Computed values

* KMoO2(PO4) (#70): r2SCAN shifted to the HSE06 gap refractive index at 589 nm (along a) 1.78, refractive index at 589 nm (along b) 1.80, refractive index at 589 nm (along c) 1.92
* Rb4Y3PuSe8 (R-3m): r2SCAN+rVV10 effective density of valence states at 300 K 1.6e+20 per cm³, distance to the next valence band of its spin 0.00 eV, distance to the valence top of the other spin 0.95 eV
* Ba4Au (#141): DFT-r2SCAN nearest neighbours (Ba–Au) 3.21 Å
* BaPd4Ga8 (#139): DFT-r2SCAN interband ε2 (3 eV) 11, interband ε2 (5 eV) 8.8